With PET-OMAD-S (machine-learned potential), we obtain for a (010)-oriented Pb4SnSTe4 surface [Cm] (d_slab = 9.1 Å) a γ_surf of 0.3 J/m^2.